Computed values

r2SCAN+U run on tripotassium hexafluoronickelate in #14 finished: energy of formation = -2.64 eV/atom
HSE06 run on RbCu2As (rubidium copper arsenide) in #141 finished: energy of formation = -0.22 eV/atom